First-principles data

| Compound | Space group | Method | Remark | Enthalpy of formation [eV atom⁻¹] |
|---|---|---|---|---|
| KAgSbCl6 | C2 | WC | doubtful: it includes the strain energy of another functional's geometry | -0.97 |
| Mo3Rh5 | Amm2 | N12 | - | -0.22 |
| Cd3 Se3 Te1 Zn1 | No. 8 | LDA | doubtful: it includes the strain energy of another functional's geometry | -0.47 |
| Pb3SnSe2S2 | C2/m | r²SCAN | - | -0.61 |
| AgSnSb | F-43m | LDA | - | 0.08 |
| La1 N1 Ni1 | No. 131 | HSE06 | doubtful: it includes the strain energy of another functional's geometry | -0.92 |
| Ca2 N1 O3 Ta1 | No. 63 | LDA | doubtful: it includes the strain energy of another functional's geometry | -2.93 |
| C1 Ge3 | No. 164 | TM | - | 0.53 |
| H1 Sb1 Sr2 | No. 129 | LDA | - | -1.00 |
| Zn3Sn | R-3m | HSE06 | doubtful: it includes the strain energy of another functional's geometry | 0.17 |
| Ti3Zr | Cmmm | PBEsol | - | 0.10 |
| S2 Se2 Sn1 Zn2 | No. 5 | r²SCAN+D3(BJ) | - | -0.71 |
| Mo2 Ni1 Ru3 | No. 187 | PBEsol | - | 0.10 |
| Ge2 Nb1 W2 Zr1 | No. 99 | PET-OMAD-S (machine-learned potential) | - | -0.36 |
| Br6 Cd2 Sr1 | No. 189 | PET-MAD-S 1.6 (machine-learned potential) | - | -1.44 |
| TlAlS2 | I-4m2 | PBEsol | - | -0.81 |
| SrAg2Se2 | P-3m1 | LDA | - | -0.89 |
| Ag1 Au1 La1 Pd1 | No. 47 | vdW-DF3-opt1 | - | -0.46 |
| SrGeSn2O6 | Imm2 | PBEsol | - | -1.82 |
| Cu2 Sc1 Sn3 | No. 191 | r²SCAN+SOC | - | 0.19 |
| Cd2 Pb2 Se1 Te3 | No. 6 | r²SCAN+rVV10 | - | -0.47 |
| As2 Ga7 P5 | No. 160 | PET-OMat-S (machine-learned potential) | - | -0.39 |
| Sc2CS | R-3m | SevenNet-l3i5 (machine-learned potential) | - | -1.33 |
| Hg1 W8 | No. 139 | PBEsol | - | 0.28 |
| In1 O4 Rh1 Zn1 | No. 74 | HSE06 | - | -1.35 |
| Hf1 O8 Ru2 Ti1 | No. 65 | PBEsol | - | -2.16 |
| As1 In1 Li1 | No. 164 | r²SCAN | - | -0.58 |
| Cu2 Sn1 Ti1 | No. 123 | OFR2 | - | -0.13 |
| Hf1 N3 Nb1 Ti1 | No. 107 | PBEsol | - | -1.65 |
| tetragonal Heusler FeRh2Sb | - | r²SCAN | - | -0.26 |
| As2 Ba1 Ca8 P4 | No. 1 | MACE-MPA-0 (machine-learned potential) | - | -1.13 |
| Ru6 Si4 Zr1 | No. 187 | BEEF-vdW | - | -0.56 |